First-principles data

When copper vanadium oxide (Cu5V2O8) [P-1, #2] (temperature: 300) is calculated with r2SCAN+U (remark: without scattering by spins), the phonon thermal conductivity κ_ph in the direction where it is highest, from the Boltzmann equation with r2SCAN+U at 300 K is 1.84 W/m-K, the directionally averaged isotopically pure lattice thermal conductivity κ_lat at 300 K from the Boltzmann transport equation with r²SCAN+U is 1.26 W/m-K, the a-axis lattice thermal conductivity κ_lat at 300 K (r2SCAN+U, phonon BTE) is 1.31 W/m-K, the b-axis κ_L at 300 K from the phonon BTE with r2SCAN+U is 1.38 W/m-K and the phonon thermal conductivity in the c direction at 300 K from the BTE with r2SCAN+U force constants is 1.39 W/m-K.
When nickel platinum oxide (Ni6PtO8) [Fm-3m, #225] (temperature: 300) is calculated with r2SCAN+U (remark: without scattering by spins), the phonon thermal conductivity κ_ph in the direction where it is highest, from the Boltzmann equation with r2SCAN+U at 300 K is 17.36 W/m-K, the directionally averaged isotopically pure lattice thermal conductivity κ_lat at 300 K from the Boltzmann transport equation with r²SCAN+U is 17.59 W/m-K, the a-axis lattice thermal conductivity κ_lat at 300 K (r2SCAN+U, phonon BTE) is 17.36 W/m-K, the b-axis κ_L at 300 K from the phonon BTE with r2SCAN+U is 17.36 W/m-K and the phonon thermal conductivity in the c direction at 300 K from the BTE with r2SCAN+U force constants is 17.36 W/m-K.
When copper beryllium chromium oxide (CuBe2CrO4) [P-3m1, #164] (temperature: 300) is calculated with r2SCAN+U (remark: without scattering by spins), the phonon thermal conductivity κ_ph in the direction where it is highest, from the Boltzmann equation with r2SCAN+U at 300 K is 93.74 W/m-K, the directionally averaged isotopically pure lattice thermal conductivity κ_lat at 300 K from the Boltzmann transport equation with r²SCAN+U is 83.34 W/m-K, the a-axis lattice thermal conductivity κ_lat at 300 K (r2SCAN+U, phonon BTE) is 93.74 W/m-K, the b-axis κ_L at 300 K from the phonon BTE with r2SCAN+U is 93.74 W/m-K and the phonon thermal conductivity in the c direction at 300 K from the BTE with r2SCAN+U force constants is 51.49 W/m-K.
When tantalum vanadium oxide (Ta2V4O9) [P-3c1, #165] (temperature: 300, grain: 50) is calculated with r2SCAN+U (remark: without scattering by spins), the phonon thermal conductivity κ_ph in the direction where it is highest, from the Boltzmann equation with r2SCAN+U at 300 K is 11.74 W/m-K, the directionally averaged isotopically pure lattice thermal conductivity κ_lat at 300 K from the Boltzmann transport equation with r²SCAN+U is 11.28 W/m-K, the a-axis lattice thermal conductivity κ_lat at 300 K (r2SCAN+U, phonon BTE) is 11.74 W/m-K, the b-axis κ_L at 300 K from the phonon BTE with r2SCAN+U is 11.74 W/m-K and the phonon thermal conductivity in the c direction at 300 K from the BTE with r2SCAN+U force constants is 10.23 W/m-K.
When cesium nickel molybdenum oxide (Cs2Ni2Mo3O12) [P2_13, #198] (temperature: 300) is calculated with r2SCAN+U (remark: without scattering by spins), the phonon thermal conductivity κ_ph in the direction where it is highest, from the Boltzmann equation with r2SCAN+U at 300 K is 0.91 W/m-K, the directionally averaged isotopically pure lattice thermal conductivity κ_lat at 300 K from the Boltzmann transport equation with r²SCAN+U is 0.91 W/m-K, the a-axis lattice thermal conductivity κ_lat at 300 K (r2SCAN+U, phonon BTE) is 0.91 W/m-K, the b-axis κ_L at 300 K from the phonon BTE with r2SCAN+U is 0.91 W/m-K and the phonon thermal conductivity in the c direction at 300 K from the BTE with r2SCAN+U force constants is 0.91 W/m-K.
When Ni2VO4F [P2_1/c, #14] (temperature: 300) is calculated with r2SCAN+U (remark: without scattering by spins), the phonon thermal conductivity κ_ph in the direction where it is highest, from the Boltzmann equation with r2SCAN+U at 300 K is 7.90 W/m-K, the directionally averaged isotopically pure lattice thermal conductivity κ_lat at 300 K from the Boltzmann transport equation with r²SCAN+U is 6.45 W/m-K, the a-axis lattice thermal conductivity κ_lat at 300 K (r2SCAN+U, phonon BTE) is 6.18 W/m-K, the b-axis κ_L at 300 K from the phonon BTE with r2SCAN+U is 5.17 W/m-K and the phonon thermal conductivity in the c direction at 300 K from the BTE with r2SCAN+U force constants is 7.48 W/m-K.
We ran r2SCAN+U on NiO2 [Fd-3m] (temperature: 300) and found that its phonon thermal conductivity κ_ph in the direction where it is highest, from the Boltzmann equation with r2SCAN+U at 300 K is 96.03 W/m-K, its directionally averaged isotopically pure lattice thermal conductivity κ_lat at 300 K from the Boltzmann transport equation with r²SCAN+U is 106.68 W/m-K, its 4-phonon to total scattering rate ratio τ_4ph⁻¹/τ_tot⁻¹ for heat-carrying modes (phonon BTE, r2SCAN+U, 300 K) is 2.0 %, its mean free path at which the normalized cumulative κ_ph reaches 0.5 at 300 K in r²SCAN+U BTE calculations is 199.0 nm, its a-axis lattice thermal conductivity κ_lat at 300 K (r2SCAN+U, phonon BTE) is 96.03 W/m-K and its b-axis κ_L at 300 K from the phonon BTE with r2SCAN+U is 96.03 W/m-K.
We ran r2SCAN+U on Ni2TaBO6 [Pnma, #62] (temperature: 300) (remark: without scattering by spins) and found that its phonon thermal conductivity κ_ph in the direction where it is highest, from the Boltzmann equation with r2SCAN+U at 300 K is 9.67 W/m-K, its directionally averaged isotopically pure lattice thermal conductivity κ_lat at 300 K from the Boltzmann transport equation with r²SCAN+U is 8.83 W/m-K, its a-axis lattice thermal conductivity κ_lat at 300 K (r2SCAN+U, phonon BTE) is 9.67 W/m-K, its b-axis κ_L at 300 K from the phonon BTE with r2SCAN+U is 8.62 W/m-K and its phonon thermal conductivity in the c direction at 300 K from the BTE with r2SCAN+U force constants is 7.87 W/m-K.
We ran r2SCAN+U on MnInAsO6 [P312] (temperature: 300) (remark: without scattering by spins) and found that its phonon thermal conductivity κ_ph in the direction where it is highest, from the Boltzmann equation with r2SCAN+U at 300 K is 21.89 W/m-K, its directionally averaged isotopically pure lattice thermal conductivity κ_lat at 300 K from the Boltzmann transport equation with r²SCAN+U is 20.45 W/m-K, its a-axis lattice thermal conductivity κ_lat at 300 K (r2SCAN+U, phonon BTE) is 21.89 W/m-K, its b-axis κ_L at 300 K from the phonon BTE with r2SCAN+U is 21.89 W/m-K and its phonon thermal conductivity in the c direction at 300 K from the BTE with r2SCAN+U force constants is 17.47 W/m-K.
We ran r2SCAN+U on magnesium nickel oxide (Mg4NiO5) [I4/mmm, #139] (temperature: 300) (remark: without scattering by spins) and found that its phonon thermal conductivity κ_ph in the direction where it is highest, from the Boltzmann equation with r2SCAN+U at 300 K is 34.61 W/m-K, its directionally averaged isotopically pure lattice thermal conductivity κ_lat at 300 K from the Boltzmann transport equation with r²SCAN+U is 33.09 W/m-K, its a-axis lattice thermal conductivity κ_lat at 300 K (r2SCAN+U, phonon BTE) is 34.61 W/m-K, its b-axis κ_L at 300 K from the phonon BTE with r2SCAN+U is 34.61 W/m-K and its phonon thermal conductivity in the c direction at 300 K from the BTE with r2SCAN+U force constants is 23.79 W/m-K.
When zinc nickel oxide (ZnNiO2) [P4/mmm, #123] (temperature: 300, grain: 20) is calculated with r2SCAN+U (remark: without scattering by spins), the phonon thermal conductivity κ_ph in the direction where it is highest, from the Boltzmann equation with r2SCAN+U at 300 K is 20.38 W/m-K, the directionally averaged isotopically pure lattice thermal conductivity κ_lat at 300 K from the Boltzmann transport equation with r²SCAN+U is 20.17 W/m-K, the a-axis lattice thermal conductivity κ_lat at 300 K (r2SCAN+U, phonon BTE) is 20.38 W/m-K, the b-axis κ_L at 300 K from the phonon BTE with r2SCAN+U is 20.38 W/m-K and the phonon thermal conductivity in the c direction at 300 K from the BTE with r2SCAN+U force constants is 18.64 W/m-K.
We ran r2SCAN+U on CsKTi4V6O24 [R-3, #148] (temperature: 300) and found that its phonon thermal conductivity κ_ph in the direction where it is highest, from the Boltzmann equation with r2SCAN+U at 300 K is 1.36 W/m-K, its directionally averaged isotopically pure lattice thermal conductivity κ_lat at 300 K from the Boltzmann transport equation with r²SCAN+U is 1.34 W/m-K, its 4-phonon to total scattering rate ratio τ_4ph⁻¹/τ_tot⁻¹ for heat-carrying modes (phonon BTE, r2SCAN+U, 300 K) is 23.3 %, its mean free path at which the normalized cumulative κ_ph reaches 0.5 at 300 K in r²SCAN+U BTE calculations is 1.4 nm, its a-axis lattice thermal conductivity κ_lat at 300 K (r2SCAN+U, phonon BTE) is 1.36 W/m-K and its b-axis κ_L at 300 K from the phonon BTE with r2SCAN+U is 1.36 W/m-K.
When titanium tantalum oxide (TiTaO4) [P2_1/c, #14] (temperature: 300) is calculated with r2SCAN+U (remark: without scattering by spins), the phonon thermal conductivity κ_ph in the direction where it is highest, from the Boltzmann equation with r2SCAN+U at 300 K is 13.85 W/m-K, the directionally averaged isotopically pure lattice thermal conductivity κ_lat at 300 K from the Boltzmann transport equation with r²SCAN+U is 10.92 W/m-K, the a-axis lattice thermal conductivity κ_lat at 300 K (r2SCAN+U, phonon BTE) is 10.67 W/m-K, the b-axis κ_L at 300 K from the phonon BTE with r2SCAN+U is 10.72 W/m-K and the phonon thermal conductivity in the c direction at 300 K from the BTE with r2SCAN+U force constants is 13.73 W/m-K.
When copper beryllium oxide (CuBeO2) [P4_2/mmc, #131] (temperature: 300, grain: 20) is calculated with r2SCAN+U (remark: without scattering by spins), the phonon thermal conductivity κ_ph in the direction where it is highest, from the Boltzmann equation with r2SCAN+U at 300 K is 83.88 W/m-K, the directionally averaged isotopically pure lattice thermal conductivity κ_lat at 300 K from the Boltzmann transport equation with r²SCAN+U is 74.23 W/m-K, the a-axis lattice thermal conductivity κ_lat at 300 K (r2SCAN+U, phonon BTE) is 83.88 W/m-K, the b-axis κ_L at 300 K from the phonon BTE with r2SCAN+U is 83.88 W/m-K and the phonon thermal conductivity in the c direction at 300 K from the BTE with r2SCAN+U force constants is 44.19 W/m-K.
When NiMn(BO3)2 [R-3] (temperature: 300) is calculated with r2SCAN+U (remark: without scattering by spins), the phonon thermal conductivity κ_ph in the direction where it is highest, from the Boltzmann equation with r2SCAN+U at 300 K is 26.51 W/m-K, the directionally averaged isotopically pure lattice thermal conductivity κ_lat at 300 K from the Boltzmann transport equation with r²SCAN+U is 24.48 W/m-K, the a-axis lattice thermal conductivity κ_lat at 300 K (r2SCAN+U, phonon BTE) is 26.51 W/m-K, the b-axis κ_L at 300 K from the phonon BTE with r2SCAN+U is 26.51 W/m-K and the phonon thermal conductivity in the c direction at 300 K from the BTE with r2SCAN+U force constants is 18.73 W/m-K.
We ran r2SCAN+U on Pb2MoO4 [P21/c] (temperature: 300) (remark: without scattering by spins) and found that its phonon thermal conductivity κ_ph in the direction where it is highest, from the Boltzmann equation with r2SCAN+U at 300 K is 3.28 W/m-K, its directionally averaged isotopically pure lattice thermal conductivity κ_lat at 300 K from the Boltzmann transport equation with r²SCAN+U is 2.47 W/m-K, its a-axis lattice thermal conductivity κ_lat at 300 K (r2SCAN+U, phonon BTE) is 3.28 W/m-K, its b-axis κ_L at 300 K from the phonon BTE with r2SCAN+U is 2.07 W/m-K and its phonon thermal conductivity in the c direction at 300 K from the BTE with r2SCAN+U force constants is 2.03 W/m-K.